DEVSIM and ngspice, from AMSET on HSE06's bands predicts that triclinic PbSe₄ (space group #1) (level: amset-hse06, length: 12, thickness: 3, oxide: 0.7, gates: 2, supply: 0.6, off: -8) has a tpd per RO stage of 5.5 ps and an energy dissipated per ring stage in one oscillation period of 2.52 fJ.